methylated a-SiO2 representing SiOCH, with surface densities of 2.8 nm⁻² for Si-CH3 and 1.4 nm⁻² for OH, reaction C-H* + RuO4 → C-(RuO4·H)*, in-plane cell area 1.45 nm² | ωB97M-V//r2SCAN+rVV10 (remark: r2SCAN+rVV10 missed its lab check on barriers; its electronic state is in doubt; one patch of a glass that a learned potential made; the slab may have a lower form) | TS energy relative to separated reactants: 0.79 eV